crystal, symmetry, case, functional, remark, formation energy [eV]
triclinic ordered Cd0.75Hg0.25S, "P1, triclinic", "Vac_{Cd}× center (site 4 of 6), 32-atom cell, μ_i = μ_i(pure element)", LDA, doubtful: it includes the strain energy of another functional's geometry, 4.19
monoclinic Mg2GaGe, "P21/m, monoclinic", "Vac_{Ge}× center, 32-atom cell, μ_i = μ_i(pure element)", PET-OMat-S (machine-learned potential), -, 0.78
trigonal Ti2Co4Al3, "P-3m1, trigonal", "Vac_{Al}× center (14-fold site), 36-atom cell, μ_i = μ_i(pure element)", r²SCAN, doubtful, 2.20
cubic BaMnAl3, "Pm-3m, cubic", "Vac_{Al}× center, 40-atom cell, μ_i = μ_i(pure element)", GGA-PBEsol, -, 2.85
triclinic Ga2AlPSb2, "P1, triclinic", "Vac_{Ga}× center (site 3 of 4), 36-atom cell, μ_i = μ_i(pure element)", PET-OMAD-S (machine-learned potential), -, 2.27
hexagonal Cd3S2Se, "P63mc, hexagonal", "F_{i}× center, 36-atom cell, μ_i = μ_i(pure element)", SevenNet-0 (machine-learned potential), -, -1.89
triclinic ordered InP0.25As0.5Sb0.25, "P1, triclinic", "Vac_{In}× center (next to 2 As and 2 Sb), 32-atom cell, μ_i = μ_i(pure element)", r2SCAN+SOC, doubtful: it includes the strain energy of another functional's geometry, 2.68
tetragonal Ti2PtSi2, "P4/mbm, tetragonal", "B_{i}× center, 30-atom cell, μ_i = μ_i(pure element)", optB88-vdW, doubtful: it includes the strain energy of another functional's geometry, 0.98